LAK on r²SCAN geometries run on a-InGaZnO4 obtained at a quenching rate of 3 K ps⁻¹, O atom (neighbours Ga at 1.83 Å (which has 4 O), Zn at 1.89 Å (3 O), Zn at 1.97 Å (4 O); 2.54 Å from the defect) at an O vacancy holding one H (charge -1; as H on metal; the missing O was bonded to 1 Ga and 2 Zn; nearest metals Ga at 1.8 Å, Zn at 2.0 Å, Zn at 2.7 Å, Ga at 3.0 Å and Ga at 3.3 Å) (remark: such values missed their lab check; a learned potential made the glass; metals trap two of the electrons, and in HSE06 such forms are almost never as stable as charge +1; includes a lasting rearrangement of the glass) finished: nuclear quadrupole coupling constant C_Q of ¹⁷O = 4.78 MHz, ηQ = 0.61